Relaxed structures from a DFT study of an adatom of Ge on free-standing monolayer 2H-MoTe2

They can include metastable forms and reference structures, such as a clean host or a free molecule. Learned potentials proposed many of the starting structures, and made any amorphous part.

A slab (GeMo36Te72, charge -2, net moment 2 μB), relaxed in r2SCAN+rVV10:
109
Lattice="21.2375 0 0 -10.6187 18.3922 0 0 0 20" pbc="T T F"
Te 3.552 2.098 6.946
Te 10.575 14.263 6.947
Te 0.016 2.047 6.989
Te 10.614 2.042 7.002
Te 14.159 2.039 7.002
Te 17.713 2.032 7.017
Te 7.069 2.051 7.013
Te -1.767 5.11 7
Te 1.77 5.112 7.023
Te 5.311 5.127 7.002
Te 8.846 5.11 7.003
Te 12.388 5.107 7.006
Te 15.931 5.107 7.003
Te -3.538 8.174 7.007
Te -0.001 8.178 7.002
Te 3.535 8.18 7.002
Te 7.071 8.176 7.007
Te 10.614 8.172 7.003
Te 14.156 8.176 7.002
Te -5.309 11.241 7.008
Te -1.769 11.238 7.006
Te 1.768 11.239 7.01
Te 5.3 11.238 7.003
Te 8.832 11.225 7.003
Te 12.375 11.241 7.013
Te -7.07 14.298 7.007
Te -3.528 14.296 6.996
Te 0.001 14.302 7.005
Te 3.534 14.301 7.002
Te 7.075 14.3 7.023
Te -5.299 17.362 7.005
Te -1.772 17.366 7.008
Te 1.769 17.366 7.008
Te 5.308 17.364 7
Te 8.851 17.351 6.989
Te -8.807 17.344 7.09
Mo 7.084 0.002 8.794
Mo 10.619 0.001 8.795
Mo 21.182 0.03 8.785
Mo 3.635 0.152 8.787
Mo 1.797 3.045 8.796
Mo -1.742 3.073 8.792
Mo 5.283 3.09 8.795
Mo 8.85 3.07 8.794
Mo 12.386 3.06 8.793
Mo 15.928 3.063 8.791
Mo -3.537 6.127 8.794
Mo -0.011 6.143 8.797
Mo 3.548 6.148 8.798
Mo 7.079 6.136 8.797
Mo 10.615 6.13 8.794
Mo 14.16 6.133 8.793
Mo -1.766 9.197 8.797
Mo 1.767 9.193 8.799
Mo 5.299 9.2 8.799
Mo 8.842 9.189 8.797
Mo 12.383 9.189 8.794
Mo 15.925 9.191 8.795
Mo 7.068 12.242 8.799
Mo -3.529 12.264 8.798
Mo -0.002 12.261 8.799
Mo 3.539 12.263 8.799
Mo 10.582 12.267 8.796
Mo 14.156 12.253 8.794
Mo 12.301 15.166 8.788
Mo -5.274 15.306 8.799
Mo -1.768 15.313 8.798
Mo 1.77 15.319 8.797
Mo 5.291 15.327 8.797
Mo 8.878 15.31 8.797
Mo 3.543 18.389 8.794
Mo 7.084 18.361 8.792
Te -8.806 17.344 10.437
Te 0.013 2.04 10.597
Te 10.615 2.043 10.586
Te 14.16 2.041 10.583
Te 17.712 2.033 10.567
Te 3.55 2.088 10.645
Te 7.07 2.051 10.577
Te -1.769 5.107 10.589
Te 1.769 5.109 10.572
Te 5.311 5.124 10.592
Te 8.848 5.109 10.587
Te 12.389 5.106 10.581
Te 15.93 5.105 10.583
Te -3.54 8.172 10.583
Te -0.002 8.177 10.593
Te 3.535 8.18 10.595
Te 7.073 8.175 10.588
Te 10.616 8.171 10.587
Te 14.156 8.174 10.586
Te -5.311 11.239 10.584
Te -1.77 11.237 10.59
Te 1.768 11.239 10.587
Te 5.301 11.238 10.595
Te 8.835 11.226 10.592
Te 12.376 11.239 10.578
Te -7.077 14.295 10.585
Te -3.528 14.296 10.602
Te 0.001 14.303 10.591
Te 3.535 14.303 10.593
Te 7.077 14.303 10.573
Te 10.582 14.269 10.646
Te -5.301 17.371 10.586
Te -1.772 17.369 10.584
Te 1.769 17.369 10.583
Te 5.31 17.367 10.59
Te 8.856 17.358 10.598
Ge -8.949 17.433 13.054

A slab (GeMo36Te72, charge -2, net moment 2 μB), relaxed in HSE06:
109
Lattice="21.0747 0 0 -10.5374 18.2512 0 0 0 20" pbc="T T F"
Te 8.678 17.19 6.927
Te 7.036 2.019 7.036
Te 10.544 2.03 7.041
Te 14.043 2.027 7.025
Te 17.554 2.017 7.018
Te -1.745 5.072 7.016
Te 1.763 5.129 6.974
Te 8.778 5.074 7.036
Te 12.295 5.079 7.029
Te -3.507 8.114 7.026
Te 3.515 8.127 7.029
Te 7.024 8.119 7.029
Te 10.538 8.128 7.042
Te 14.051 8.124 7.029
Te -1.746 11.148 7.027
Te 1.752 11.149 7.027
Te -5.258 11.155 7.038
Te 5.256 11.153 7.041
Te 8.776 11.168 7.026
Te 12.295 11.187 7.036
Te -6.984 14.209 7.025
Te -3.478 14.181 7.031
Te 0.011 14.183 7.035
Te 3.491 14.184 7.023
Te 6.971 14.173 7.012
Te -5.188 17.204 6.982
Te -1.73 17.228 7.036
Te 1.755 17.229 7.026
Te 0.026 1.978 7.15
Te 3.518 2.012 7.071
Te 5.257 5.074 7.054
Te 15.818 5.066 7.054
Te 0 8.108 7.056
Te 10.503 14.25 7.084
Te 5.251 17.23 7.068
Te -8.762 17.276 7.094
Mo 14.014 0.011 8.821
Mo 5.301 3.039 8.824
Mo 8.787 3.043 8.82
Mo 15.799 3.01 8.817
Mo 12.305 3.054 8.818
Mo 19.241 3.082 8.813
Mo 1.827 3.223 8.827
Mo -3.479 6.099 8.817
Mo 0.014 6.06 8.824
Mo 3.479 6.119 8.823
Mo 7.028 6.102 8.82
Mo 10.539 6.087 8.817
Mo 14.043 6.098 8.816
Mo -5.26 9.118 8.817
Mo -1.768 9.134 8.821
Mo 1.769 9.139 8.823
Mo 5.268 9.124 8.82
Mo 8.768 9.142 8.817
Mo 12.305 9.149 8.816
Mo -7.004 12.179 8.817
Mo -3.487 12.157 8.819
Mo 0.005 12.154 8.822
Mo 3.489 12.169 8.822
Mo 7.015 12.167 8.819
Mo 10.517 12.165 8.817
Mo -8.716 15.189 8.82
Mo -5.199 15.218 8.821
Mo -1.729 15.196 8.821
Mo 1.759 15.204 8.822
Mo 5.232 15.164 8.822
Mo 8.628 15.257 8.82
Mo 10.31 18.037 8.821
Mo -6.843 18.178 8.826
Mo -3.481 18.23 8.822
Mo 0.019 18.243 8.821
Mo 7.046 18.249 8.824
Te 0.019 1.969 10.442
Te 3.525 2.012 10.583
Te 7.039 2.019 10.608
Te 10.546 2.031 10.599
Te 14.045 2.03 10.614
Te 17.558 2.025 10.624
Te -1.749 5.064 10.625
Te 5.26 5.077 10.591
Te 8.78 5.076 10.602
Te 12.296 5.081 10.605
Te 15.815 5.068 10.58
Te -3.51 8.112 10.612
Te -0.002 8.109 10.59
Te 3.517 8.129 10.615
Te 7.026 8.12 10.609
Te 10.54 8.129 10.591
Te 14.05 8.123 10.603
Te -1.748 11.148 10.614
Te 1.752 11.15 10.617
Te -5.259 11.153 10.598
Te 5.258 11.153 10.599
Te 8.778 11.167 10.609
Te 12.295 11.186 10.598
Te -6.984 14.206 10.613
Te -3.479 14.18 10.609
Te 0.011 14.183 10.609
Te 3.491 14.184 10.621
Te 6.973 14.172 10.629
Te 10.503 14.247 10.554
Te -1.728 17.228 10.607
Te 1.755 17.23 10.617
Te 5.25 17.231 10.578
Te -8.763 17.267 10.554
Te 1.765 5.134 10.68
Te -5.185 17.2 10.665
Te 8.681 17.189 10.722
Ge -0.269 2.111 13.073

A slab (GeMo36Te72, charge +2), relaxed in HSE06:
109
Lattice="21.0747 0 0 -10.5374 18.2512 0 0 0 20" pbc="T T F"
Te 3.507 2.032 7.442
Te 7.013 2.037 7.41
Te 10.531 2.035 7.389
Te 14.048 2.037 7.411
Te 17.555 2.032 7.441
Te -1.771 5.043 7.445
Te 1.757 5.043 7.444
Te 5.264 5.067 7.412
Te 8.776 5.075 7.382
Te 12.285 5.075 7.381
Te 15.797 5.067 7.411
Te -3.521 8.111 7.393
Te -0.007 8.088 7.419
Te 3.507 8.111 7.394
Te 7.02 8.115 7.387
Te 10.531 8.114 7.382
Te 14.041 8.114 7.388
Te -5.28 11.158 7.394
Te -1.767 11.156 7.398
Te 1.753 11.156 7.397
Te 5.267 11.159 7.394
Te 8.781 11.16 7.412
Te 12.28 11.159 7.409
Te -7.062 14.208 7.447
Te -3.543 14.214 7.417
Te -0.007 14.204 7.398
Te 3.53 14.214 7.419
Te 7.048 14.209 7.444
Te 10.531 14.199 7.442
Te -1.766 17.245 7.394
Te 1.753 17.245 7.393
Te -5.298 17.263 7.447
Te 5.285 17.263 7.446
Te -0.007 1.985 7.58
Te -8.829 17.265 7.578
Te 8.815 17.265 7.58
Mo 7.035 0.012 9.203
Mo 10.532 0.006 9.181
Mo 14.027 0.01 9.203
Mo 5.267 3.047 9.223
Mo 15.796 3.048 9.223
Mo 8.779 3.054 9.181
Mo 12.281 3.056 9.181
Mo -0.006 6.059 9.225
Mo 3.517 6.098 9.203
Mo 7.029 6.09 9.181
Mo 10.532 6.087 9.173
Mo 14.032 6.088 9.181
Mo 17.542 6.099 9.203
Mo -1.771 9.123 9.188
Mo 1.756 9.125 9.188
Mo 5.265 9.128 9.181
Mo 8.778 9.12 9.181
Mo 12.282 9.121 9.181
Mo 15.798 9.128 9.181
Mo -3.527 12.17 9.188
Mo -0.006 12.171 9.183
Mo 3.513 12.168 9.188
Mo 7.015 12.156 9.203
Mo 10.532 12.167 9.222
Mo 14.045 12.153 9.203
Mo -5.298 15.226 9.225
Mo -1.766 15.221 9.188
Mo 1.751 15.223 9.188
Mo 5.287 15.228 9.225
Mo 3.532 0.063 9.278
Mo 17.526 0.064 9.277
Mo 1.816 3.043 9.277
Mo 19.245 3.041 9.277
Mo 8.811 15.158 9.277
Mo 12.249 15.161 9.278
Mo 21.07 0.003 9.437
Te 7.054 2.043 10.99
Te 10.531 2.037 10.969
Te 14.008 2.043 10.988
Te -1.801 5.125 11.02
Te 1.787 5.125 11.021
Te 5.289 5.099 10.988
Te 8.785 5.08 10.97
Te 12.277 5.08 10.972
Te 15.772 5.099 10.988
Te -3.529 8.133 10.985
Te -0.007 8.124 10.981
Te 3.516 8.133 10.983
Te 7.023 8.113 10.971
Te 10.531 8.104 10.97
Te 14.039 8.113 10.969
Te -5.266 11.14 10.983
Te 5.252 11.14 10.983
Te 8.767 11.122 10.988
Te 12.295 11.121 10.99
Te -1.762 11.158 10.973
Te 1.748 11.158 10.975
Te -7.007 14.141 11.019
Te 6.993 14.141 11.021
Te -3.511 14.195 10.983
Te -0.007 14.198 10.973
Te 3.498 14.195 10.981
Te -5.212 17.249 11.019
Te -1.743 17.242 10.983
Te 1.73 17.242 10.985
Te 5.199 17.249 11.02
Te 3.576 2.073 11.081
Te 17.485 2.073 11.082
Te -0.007 2.215 11.082
Te 10.531 14.118 11.081
Te -8.627 17.149 11.087
Te 8.616 17.15 11.082
Ge 21.068 0.004 12.619

A slab (GeMo36Te72, charge +2), relaxed in HSE06:
109
Lattice="21.0747 0 0 -10.5374 18.2512 0 0 0 20" pbc="T T F"
Te 0.009 1.999 7.444
Te 3.516 2.022 7.411
Te 7.028 2.03 7.383
Te 10.537 2.03 7.383
Te 14.048 2.022 7.411
Te 17.556 1.999 7.444
Te -1.755 5.043 7.418
Te 1.759 5.066 7.394
Te 5.272 5.069 7.389
Te 8.782 5.068 7.383
Te 12.292 5.069 7.389
Te 15.805 5.066 7.394
Te -3.515 8.11 7.398
Te 0.005 8.11 7.398
Te 3.519 8.113 7.395
Te 7.033 8.113 7.411
Te 10.531 8.114 7.411
Te 14.046 8.113 7.394
Te -5.291 11.168 7.418
Te -1.755 11.158 7.398
Te 1.781 11.168 7.417
Te 5.299 11.162 7.444
Te 8.782 11.153 7.44
Te 12.265 11.162 7.444
Te -7.046 14.217 7.444
Te -3.514 14.2 7.394
Te 0.004 14.2 7.394
Te 3.535 14.218 7.444
Te -8.778 17.239 7.44
Te -5.272 17.244 7.411
Te -1.755 17.241 7.389
Te 1.762 17.244 7.411
Te 5.269 17.239 7.44
Te 7.067 14.219 7.575
Te 10.498 14.219 7.575
Te 8.782 17.192 7.576
Mo 3.518 0.003 9.222
Mo 7.032 0.01 9.182
Mo 10.533 0.01 9.182
Mo 14.047 0.002 9.222
Mo 5.281 3.043 9.182
Mo 8.782 3.042 9.175
Mo 12.284 3.043 9.182
Mo 19.32 3.015 9.224
Mo 1.771 3.053 9.202
Mo 15.794 3.053 9.202
Mo 0.008 6.079 9.189
Mo 3.516 6.083 9.182
Mo 7.031 6.075 9.182
Mo 10.534 6.075 9.182
Mo 14.048 6.083 9.182
Mo 17.557 6.079 9.189
Mo -1.755 9.126 9.183
Mo 1.765 9.124 9.189
Mo 5.268 9.109 9.202
Mo 8.782 9.122 9.222
Mo 12.297 9.11 9.202
Mo 15.8 9.123 9.189
Mo -3.513 12.177 9.189
Mo 0.003 12.176 9.189
Mo 3.537 12.181 9.224
Mo 14.027 12.182 9.224
Mo -5.252 15.216 9.202
Mo -1.755 15.213 9.182
Mo 1.741 15.217 9.202
Mo 7.063 12.114 9.275
Mo 10.502 12.114 9.275
Mo -8.751 15.269 9.275
Mo 5.242 15.269 9.275
Mo -10.47 18.247 9.275
Mo 6.96 18.248 9.275
Mo 8.782 15.21 9.432
Te 7.036 2.034 10.973
Te 10.529 2.035 10.973
Te 0.039 2.078 11.019
Te 3.54 2.053 10.989
Te 14.024 2.053 10.988
Te 17.526 2.079 11.019
Te -1.755 5.079 10.982
Te 1.767 5.087 10.984
Te 5.274 5.068 10.971
Te 8.782 5.059 10.972
Te 12.29 5.068 10.971
Te 15.797 5.087 10.984
Te -3.51 8.113 10.974
Te 0 8.113 10.974
Te 3.504 8.095 10.984
Te 7.019 8.077 10.989
Te 10.546 8.077 10.989
Te 14.06 8.095 10.984
Te -5.26 11.15 10.982
Te 1.75 11.15 10.982
Te 5.246 11.097 11.019
Te 12.319 11.096 11.019
Te -1.755 11.153 10.974
Te -6.962 14.204 11.019
Te -3.492 14.197 10.984
Te -0.018 14.196 10.984
Te 3.452 14.204 11.018
Te -5.233 17.249 10.989
Te -1.755 17.243 10.971
Te 1.723 17.249 10.989
Te 8.782 11.074 11.079
Te 6.868 14.105 11.082
Te 10.696 14.105 11.081
Te -8.711 17.278 11.08
Te 5.201 17.278 11.08
Te 8.782 17.42 11.08
Ge 8.783 15.211 12.617

A slab (GeMo36Te72, charge +1, net moment 1 μB), relaxed in HSE06:
109
Lattice="21.0747 0 0 -10.5374 18.2512 0 0 0 20" pbc="T T F"
Te -0.007 2.021 7.214
Te 3.505 2.023 7.175
Te 7.015 2.02 7.161
Te 10.524 2.016 7.159
Te 14.034 2.017 7.165
Te 17.538 2.024 7.156
Te 1.757 5.046 7.184
Te -1.77 5.055 7.177
Te 5.26 5.058 7.174
Te 8.77 5.06 7.16
Te 12.279 5.06 7.154
Te 15.792 5.062 7.165
Te -3.522 8.1 7.16
Te -0.005 8.085 7.179
Te 3.506 8.097 7.171
Te 7.016 8.099 7.166
Te 10.525 8.1 7.161
Te 14.038 8.102 7.158
Te -5.278 11.141 7.159
Te -1.761 11.137 7.164
Te 1.753 11.137 7.169
Te 5.263 11.139 7.172
Te 8.771 11.14 7.174
Te 12.28 11.139 7.161
Te -7.039 14.18 7.165
Te -3.521 14.183 7.157
Te -0.004 14.181 7.165
Te 3.517 14.186 7.18
Te 7.03 14.18 7.185
Te 10.522 14.177 7.176
Te -8.788 17.223 7.162
Te -5.278 17.23 7.165
Te -1.765 17.225 7.159
Te 1.745 17.224 7.16
Te 5.259 17.229 7.177
Te 8.768 17.219 7.213
Mo 8.77 3.032 8.948
Mo 12.277 3.036 8.947
Mo 10.528 6.071 8.948
Mo 14.031 6.074 8.946
Mo 12.282 9.113 8.948
Mo 15.796 9.113 8.947
Mo 14.037 12.149 8.949
Mo -3.522 12.155 8.947
Mo -5.278 15.197 8.947
Mo -1.766 15.197 8.947
Mo -3.518 18.244 8.949
Mo -0.009 18.239 8.948
Mo 17.527 0.033 8.97
Mo 1.781 3.033 8.989
Mo 5.266 3.026 8.963
Mo 15.79 3.033 8.955
Mo 19.257 3.029 8.97
Mo -0.005 6.05 8.97
Mo 3.506 6.074 8.967
Mo 7.019 6.073 8.955
Mo 17.548 6.079 8.956
Mo -1.77 9.108 8.954
Mo 1.753 9.111 8.96
Mo 5.263 9.11 8.959
Mo 8.772 9.109 8.956
Mo -0.005 12.152 8.953
Mo 3.508 12.151 8.961
Mo 7.015 12.151 8.968
Mo 10.534 12.15 8.963
Mo 1.749 15.203 8.955
Mo 5.28 15.203 8.971
Mo 8.786 15.166 8.989
Mo 12.277 15.198 8.957
Mo -10.512 18.218 8.97
Mo -7.039 18.244 8.957
Mo 3.493 18.239 8.956
Te -0.038 2.025 10.725
Te 7.029 2.014 10.744
Te 10.526 2.017 10.735
Te 14.023 2.022 10.738
Te 5.271 5.06 10.749
Te 8.777 5.057 10.739
Te 12.279 5.06 10.738
Te 15.782 5.069 10.738
Te -3.529 8.107 10.744
Te -0.011 8.098 10.743
Te 7.02 8.096 10.747
Te 10.531 8.095 10.739
Te 14.038 8.1 10.735
Te -5.276 11.14 10.735
Te -1.766 11.141 10.738
Te 1.746 11.141 10.747
Te 8.776 11.129 10.749
Te 12.293 11.13 10.744
Te -7.028 14.176 10.735
Te -3.521 14.182 10.735
Te -0.011 14.183 10.737
Te 3.504 14.185 10.744
Te -5.269 17.223 10.736
Te -1.764 17.223 10.736
Te 1.737 17.227 10.745
Te 8.749 17.245 10.726
Te 3.537 2.009 10.765
Te 17.513 2.038 10.774
Te -1.784 5.07 10.752
Te 1.763 5.073 10.765
Te 3.509 8.105 10.752
Te 5.257 11.132 10.752
Te 7.01 14.16 10.766
Te 10.551 14.157 10.765
Te -8.761 17.208 10.76
Te 5.239 17.235 10.752
Ge 20.349 0.401 12.846

A slab (GeMo36Te72, charge +1, net moment 1 μB), relaxed in HSE06:
109
Lattice="21.0747 0 0 -10.5374 18.2512 0 0 0 20" pbc="T T F"
Te 12.29 5.071 7.347
Te -1.76 17.238 7.347
Te 0.002 1.997 7.432
Te 3.51 2.022 7.38
Te 7.024 2.029 7.351
Te 10.537 2.027 7.352
Te 14.055 2.025 7.357
Te 17.566 2.031 7.375
Te -1.752 5.057 7.376
Te 1.757 5.063 7.368
Te 5.269 5.068 7.369
Te 8.779 5.069 7.351
Te 15.807 5.07 7.362
Te -3.516 8.113 7.356
Te 0.002 8.109 7.369
Te 3.518 8.112 7.368
Te 7.028 8.114 7.38
Te 10.526 8.117 7.384
Te 14.045 8.112 7.352
Te -5.292 11.166 7.382
Te -1.76 11.154 7.356
Te 1.768 11.155 7.376
Te 5.295 11.166 7.432
Te 8.77 11.155 7.404
Te 12.27 11.156 7.39
Te -7.04 14.213 7.39
Te -3.516 14.197 7.352
Te -0.001 14.193 7.362
Te 3.51 14.189 7.375
Te -8.789 17.244 7.404
Te -5.28 17.243 7.384
Te 1.76 17.233 7.358
Te 5.286 17.226 7.42
Te 7.061 14.214 7.518
Te 8.782 17.195 7.518
Te 10.495 14.219 7.552
Mo 7.035 0.008 9.146
Mo 8.778 3.043 9.139
Mo 12.296 3.047 9.137
Mo -3.511 6.09 9.15
Mo 10.534 6.069 9.146
Mo 14.041 6.087 9.14
Mo -1.765 9.129 9.147
Mo 15.798 9.117 9.148
Mo -3.51 12.177 9.148
Mo -0.006 12.162 9.15
Mo -1.765 15.214 9.141
Mo -0.004 18.245 9.137
Mo 3.505 0.007 9.189
Mo 14.03 0.011 9.159
Mo 17.555 0.066 9.21
Mo 5.277 3.035 9.154
Mo 15.804 3.046 9.155
Mo 19.305 3.045 9.187
Mo 1.775 3.054 9.176
Mo 0.004 6.079 9.157
Mo 3.509 6.085 9.156
Mo 7.034 6.078 9.154
Mo 1.761 9.123 9.157
Mo 5.267 9.102 9.176
Mo 8.77 9.127 9.189
Mo 12.306 9.115 9.161
Mo 10.511 12.083 9.225
Mo 3.502 12.176 9.187
Mo 14.02 12.183 9.179
Mo -5.254 15.202 9.162
Mo 1.75 15.208 9.155
Mo 5.207 15.181 9.211
Mo -8.722 15.272 9.225
Mo 7.07 12.141 9.25
Mo -10.493 18.224 9.25
Mo 8.748 15.227 9.388
Te 7.038 2.029 10.939
Te 10.537 2.027 10.921
Te 14.034 2.042 10.939
Te 5.273 5.066 10.936
Te 8.786 5.056 10.939
Te 12.293 5.064 10.932
Te 15.796 5.083 10.932
Te -3.515 8.116 10.938
Te -0.008 8.115 10.937
Te 10.547 8.082 10.944
Te 14.059 8.094 10.944
Te -5.264 11.15 10.932
Te -1.762 11.152 10.938
Te -3.493 14.194 10.945
Te -0.017 14.195 10.932
Te -5.239 17.242 10.944
Te -1.752 17.239 10.932
Te 1.736 17.242 10.94
Te 3.535 2.047 10.963
Te 0.021 2.073 10.975
Te 17.534 2.095 10.994
Te -1.759 5.091 10.953
Te 1.761 5.085 10.956
Te 3.5 8.098 10.956
Te 7.019 8.081 10.963
Te 1.736 11.144 10.953
Te 5.24 11.111 10.975
Te 8.784 11.089 11.045
Te 12.323 11.097 10.981
Te 10.684 14.11 10.981
Te -6.962 14.197 10.981
Te 3.439 14.185 10.994
Te -8.725 17.266 11.045
Te 5.224 17.262 10.962
Te 6.871 14.123 11.083
Te 8.766 17.405 11.084
Ge 8.926 15.126 12.653

A slab (GeMo36Te72, net moment 2 μB), relaxed in HSE06:
109
Lattice="21.0747 0 0 -10.5374 18.2512 0 0 0 20" pbc="T T F"
Te 3.521 2.027 6.927
Te 7.027 2.027 6.939
Te 10.536 2.027 6.946
Te 14.045 2.027 6.939
Te 17.55 2.026 6.928
Te -1.761 5.08 6.928
Te 1.758 5.081 6.928
Te 5.266 5.07 6.948
Te 8.78 5.07 6.938
Te 12.292 5.07 6.939
Te 15.806 5.069 6.949
Te -3.515 8.116 6.939
Te 3.511 8.116 6.938
Te 7.023 8.113 6.938
Te 10.536 8.112 6.944
Te 14.048 8.112 6.939
Te -5.269 11.154 6.946
Te -1.758 11.154 6.942
Te 1.754 11.154 6.942
Te 5.266 11.155 6.945
Te 8.779 11.154 6.938
Te 12.292 11.154 6.938
Te -7.024 14.193 6.939
Te -3.514 14.196 6.942
Te -0.002 14.196 6.948
Te 3.51 14.196 6.942
Te 7.02 14.193 6.938
Te 10.536 14.197 6.948
Te -8.776 17.23 6.927
Te -1.758 17.237 6.942
Te 1.754 17.237 6.942
Te 8.772 17.23 6.927
Te -0.002 2.029 6.973
Te -0.002 8.109 6.952
Te -5.273 17.239 6.952
Te 5.269 17.239 6.952
Mo 3.496 0.009 8.729
Mo 7.029 0.005 8.73
Mo 14.042 0.005 8.731
Mo 17.575 0.009 8.73
Mo 5.269 3.031 8.727
Mo 8.776 3.045 8.729
Mo 12.295 3.045 8.729
Mo 15.803 3.03 8.728
Mo 1.8 3.069 8.72
Mo 19.272 3.068 8.721
Mo -3.504 6.092 8.728
Mo -0.001 6.067 8.73
Mo 3.501 6.092 8.727
Mo 7.029 6.087 8.727
Mo 10.536 6.08 8.727
Mo 14.043 6.087 8.728
Mo -1.765 9.129 8.731
Mo 1.761 9.129 8.73
Mo 5.268 9.122 8.728
Mo 8.776 9.128 8.727
Mo 12.295 9.128 8.727
Mo 15.804 9.122 8.729
Mo -3.51 12.17 8.731
Mo -0.002 12.164 8.731
Mo 3.507 12.17 8.73
Mo 7.027 12.169 8.728
Mo 10.536 12.162 8.727
Mo 14.044 12.169 8.729
Mo -8.772 15.214 8.727
Mo -5.272 15.203 8.73
Mo -1.762 15.212 8.731
Mo 1.758 15.212 8.731
Mo 5.268 15.203 8.73
Mo 8.768 15.214 8.727
Mo -0.002 18.247 8.731
Mo 10.535 18.199 8.72
Te -0.001 2.028 10.438
Te 3.517 2.031 10.527
Te 7.026 2.029 10.519
Te 10.535 2.029 10.513
Te 14.045 2.029 10.52
Te 17.554 2.03 10.528
Te -1.763 5.075 10.528
Te 1.76 5.074 10.527
Te 5.267 5.07 10.507
Te 8.78 5.071 10.517
Te 12.291 5.071 10.517
Te 15.804 5.07 10.507
Te -3.516 8.114 10.52
Te -0.002 8.107 10.51
Te 3.513 8.114 10.52
Te 7.024 8.112 10.517
Te 10.535 8.112 10.511
Te 14.047 8.112 10.517
Te -5.271 11.154 10.513
Te -1.758 11.154 10.52
Te 1.755 11.154 10.52
Te 5.268 11.154 10.513
Te 8.78 11.153 10.517
Te 12.291 11.153 10.517
Te -7.026 14.193 10.519
Te -3.515 14.196 10.52
Te -0.002 14.196 10.515
Te 3.511 14.196 10.52
Te 7.023 14.193 10.52
Te 10.536 14.196 10.507
Te -8.782 17.231 10.527
Te -5.275 17.24 10.509
Te -1.758 17.238 10.52
Te 1.754 17.238 10.52
Te 5.271 17.24 10.51
Te 8.779 17.231 10.527
Ge 0.018 2.016 13.073

A slab (GeMo36Te72, net moment 2 μB), relaxed in HSE06:
109
Lattice="21.0747 0 0 -10.5374 18.2512 0 0 0 20" pbc="T T F"
Te 3.518 2.024 7.135
Te 7.026 2.025 7.13
Te 10.536 2.026 7.128
Te 14.047 2.027 7.133
Te 17.554 2.033 7.133
Te -1.759 5.068 7.143
Te 1.76 5.066 7.139
Te 5.266 5.069 7.138
Te 8.779 5.07 7.128
Te 12.291 5.071 7.125
Te 15.805 5.073 7.134
Te -3.51 8.112 7.132
Te 0.002 8.103 7.143
Te 3.513 8.111 7.136
Te 7.024 8.113 7.13
Te 10.536 8.114 7.128
Te 14.051 8.114 7.128
Te -5.264 11.154 7.131
Te -1.752 11.151 7.134
Te 1.76 11.151 7.136
Te 5.27 11.153 7.136
Te 8.781 11.157 7.137
Te 12.297 11.155 7.13
Te -7.021 14.194 7.137
Te -3.509 14.194 7.133
Te 0.005 14.193 7.134
Te 3.521 14.198 7.143
Te 7.03 14.195 7.138
Te 10.543 14.193 7.134
Te -8.77 17.231 7.131
Te -5.266 17.235 7.137
Te -1.754 17.234 7.131
Te 1.757 17.236 7.132
Te 5.269 17.241 7.143
Te -0.004 2.031 7.166
Te 8.777 17.239 7.166
Mo 3.521 0 8.926
Mo 7.031 -0.001 8.92
Mo 10.538 -0.001 8.917
Mo 14.043 -0.001 8.924
Mo 17.534 0.037 8.939
Mo 5.276 3.037 8.923
Mo 8.781 3.042 8.915
Mo 12.288 3.045 8.914
Mo 15.799 3.046 8.922
Mo 19.272 3.048 8.939
Mo 1.791 3.053 8.928
Mo -3.515 6.09 8.924
Mo -0.001 6.073 8.933
Mo 3.51 6.088 8.926
Mo 7.026 6.086 8.918
Mo 10.537 6.084 8.913
Mo 14.044 6.087 8.914
Mo -5.267 9.126 8.917
Mo -1.757 9.124 8.923
Mo 1.76 9.125 8.925
Mo 5.271 9.125 8.922
Mo 8.78 9.123 8.918
Mo 12.294 9.126 8.915
Mo -7.02 12.163 8.92
Mo -3.509 12.166 8.92
Mo 0.004 12.166 8.922
Mo 3.515 12.164 8.925
Mo 7.02 12.168 8.926
Mo 10.545 12.164 8.922
Mo -8.777 15.202 8.926
Mo -5.263 15.206 8.923
Mo -1.753 15.207 8.92
Mo 1.757 15.211 8.923
Mo 5.278 15.216 8.933
Mo 8.789 15.175 8.927
Mo -10.51 18.235 8.929
Te -0.028 2.025 10.72
Te 3.535 2.027 10.721
Te 7.033 2.026 10.708
Te 10.536 2.029 10.703
Te 14.037 2.033 10.706
Te 17.532 2.046 10.74
Te -1.767 5.081 10.719
Te 1.764 5.074 10.721
Te 5.274 5.07 10.706
Te 8.783 5.07 10.702
Te 12.29 5.072 10.702
Te 15.795 5.078 10.706
Te -3.516 8.117 10.711
Te 0.001 8.111 10.711
Te 3.516 8.114 10.713
Te 7.028 8.11 10.709
Te 10.538 8.11 10.702
Te 14.048 8.113 10.702
Te 5.269 11.15 10.713
Te 8.783 11.149 10.706
Te 12.299 11.147 10.707
Te -5.265 11.152 10.706
Te -1.754 11.153 10.708
Te 1.758 11.153 10.711
Te -7.018 14.189 10.71
Te -3.507 14.192 10.709
Te 0.002 14.194 10.708
Te 3.513 14.195 10.711
Te 7.025 14.187 10.721
Te 10.549 14.176 10.721
Te -8.764 17.227 10.724
Te -5.26 17.235 10.71
Te -1.752 17.235 10.706
Te 1.751 17.238 10.71
Te 5.254 17.241 10.719
Te 8.769 17.263 10.721
Ge 20.27 0.468 12.875
